Computed values

- anatase-type zirconia in I4₁/amd: DFT (PBEsol) energy of formation -3.52 eV/atom; vs measured: ZrO2 (monoclinic, P21/c): formation enthalpy -1101 kJ/mol
- MgSc2Sn2 in P4/mbm: optPBE-vdW calculated band gap 0.00 eV
- Rb₃NbSeTe₃ in R3m: r2SCAN meta-GGA lattice constant a 12.62 Å, lattice constant c 7.334 Å, density 3.992 g/cm³, mean distance to the nearest neighbour 2.850 Å
- TaV₂C₂ in Cmc2₁: DFT (PBEsol) density of states within about 0.2 eV of the Fermi level 0.450 states/eV per atom
- K₂HgTiSe₄ in I-42m: MACE-MPA-0+D3(BJ) (machine-learned potential) lowest optical phonon at the zone centre (negative if imaginary) 33.48 cm⁻¹
- C6H18Si2Te in C2/c: PBE0 calculated band gap 5.62 eV
- Mg2CoAl in P63/mmc: DFT (PBEsol) (remark: without LO-TO splitting) top optical phonon 353 cm-1
- Bi₂VAlO₆ in P4/mmm: r2SCAN meta-GGA net moment 0.19 μB/atom